First-principles data

1. titanium nitride (Fm-3m, cubic), point defect Ga(Ti), chemical-potential range limited by precipitation of the pure elements or by vacancies forming spontaneously, without other compounds as competing phases: PBEsol on r2SCAN geometries (remark: not checked against measurements) solution energy (Ti-rich, Ga from bulk Ga) 3.32 eV, solution energy (N-rich, Ga from bulk Ga) 0.78 eV
2. titanium silicon carbide (P6_3/mmc, hexagonal), point defect Au(C): RPBE on r2SCAN geometries (remark: not checked against measurements) solution energy (against bulk Au and diamond) 5.42 eV